amorphous InGaZnO4 (cooled at 3 K/ps), In atom (bonded to 6 O; 2.81 Å from the defect) at an O vacancy holding two H (charge +2; as one H on metal and a hydroxyl; the missing O was bonded to 3 Ga; nearest metals Ga at 1.6 Å, Ga at 2.1 Å, Ga at 2.7 Å, Ga at 2.9 Å and In at 3.4 Å) / HSE06 on r²SCAN geometries (remark: such values missed their lab check, which had only other elements; a learned potential made the glass; includes a lasting rearrangement of the glass) / ¹¹⁵In NQCC (C_Q) -183 MHz
amorphous-phase HfO2, θ(F) = 6.7 nm⁻², ligand transfer F* + AlCl(CH3)2 → Cl* + AlF(CH3)2, which hands Cl to a top Hf atom (originally bonded to 5 F and 1 O), surface area of 1.19 nm² per cell / transition-state theory on r²SCAN+rVV10 (remark: this method missed its lab check on barriers; a higher saddle may lie on the way; a lower path may exist; one patch of a glass that a learned potential made; the barrier may be largely the molecule's release from another site; the products lie above the transition state; the surface is metastable, as it has a lower form) / log10 of the first-order rate constant in s⁻¹ for reaction of the adsorbed reactant at 150 °C 4.0 / log10 of the first-order rate constant in s⁻¹ for reaction of the adsorbed reactant at 250 °C 5.6 / log10 of the first-order rate constant in s⁻¹ for reaction of the adsorbed reactant at 350 °C 6.7